second intermediate species formed as H₃PO₄ splits the scandium–nitrogen bond of Sc(OH)₂(H₂O)-NHSc(OH)₂(H₂O) (a cluster mimicking ScN) in aqueous solution, 3 further explicit waters, etchant at 1 mol/L, a path on which the metal first binds the new group; at this point: with the bond whole and a new group other than water on the metal; ωB97M-V/SMD//B3LYP-D4; Wiberg bond index of the Sc–N bond to the leaving group 0.44; q_IAO(central Sc) 1.36 e; intrinsic atomic orbital (IAO) charge of the departing nitrogen -1.00 e